DFT results

| Formula | Symmetry | Case | Functional | Result | experimental value |
|---|---|---|---|---|---|
| Li2BeSiTe4 | I-4 | - | SG4 | effective mass of electrons 0.62 mₑ | - |
| TiAuAl | F4̄3m, #216 | - | PBEsol | volume 18.3 A^3/atom | - |
| spinel copper(II) gallate | Fd3̄m, #227 | - | MACE-MPA-0 (machine-learned potential) | E_form -1.58 eV per atom | formation enthalpy = -1228 kJ/mol (298 K) |
| tetragonal silicon disulfide | - | uniaxial strain ∥ [001]: -1.5% | HSE06 | theoretical Eg^dir 4.310 eV | - |